AgNiPd2O6 (C2/m), at 600 K / r2SCAN+U / wavenumber below which vibrational modes carry 50% of the heat current 130 1/cm / wavenumber below which vibrational modes carry 90% of the heat current 282 1/cm
BiFeO4 (I4_1md), at 300 K / r2SCAN+U / wavenumber below which vibrational modes carry 50% of the heat current 64 1/cm / wavenumber below which vibrational modes carry 90% of the heat current 159 1/cm
CuInTeS (Cc), at 300 K / r2SCAN+rVV10 / wavenumber below which vibrational modes carry 50% of the heat current 32 1/cm / wavenumber below which vibrational modes carry 90% of the heat current 61 1/cm
orthorhombic ruthenium ditelluride, at 600 K / r2SCAN / wavenumber below which vibrational modes carry 50% of the heat current 80 1/cm / wavenumber below which vibrational modes carry 90% of the heat current 148 1/cm
CsSi(P2O7)F (P21), at 600 K / r2SCAN / wavenumber below which vibrational modes carry 50% of the heat current 124 1/cm / wavenumber below which vibrational modes carry 90% of the heat current 500 1/cm
CsEr6CI12 (R-3), at 600 K / r2SCAN+rVV10 / wavenumber below which vibrational modes carry 50% of the heat current 19 1/cm / wavenumber below which vibrational modes carry 90% of the heat current 58 1/cm
ThP2S6 (P4_2/m), at 300 K / r2SCAN+rVV10 / wavenumber below which vibrational modes carry 50% of the heat current 29 1/cm / wavenumber below which vibrational modes carry 90% of the heat current 66 1/cm
Ni4TiGeO8 (F-43m), at 600 K / r2SCAN+U / wavenumber below which vibrational modes carry 50% of the heat current 77 1/cm / wavenumber below which vibrational modes carry 90% of the heat current 179 1/cm